With r²SCAN, we obtain for the Y_Ca–V_Ca center in CaF2 (No. 225) (charge -1, atom: Y with 8 F at 2.18 to 2.32 Å, part of the defect) a ground-state partial charge on yttrium from Bader analysis of 2.40 e. With r²SCAN, we obtain for an In atom (bonded to 5 O and 1 H; to 6 O without the defect; 2.04 Å from the defect) at an O vacancy holding one H (charge +1; as H on metal; the missing O was bonded to 4 In; nearest metals In at 2.0 Å, In at 2.0 Å, In at 2.3 Å, In at 3.6 Å and In at 3.6 Å) in amorphous In-Ga-Zn-O (In:Ga:Zn = 5:1:3) (remark: such values missed their lab check, which had only other elements; a learned potential made the glass) a quadrupole coupling constant C_Q of ¹¹⁵In of -173 MHz and a quadrupole asymmetry parameter η of 0.70.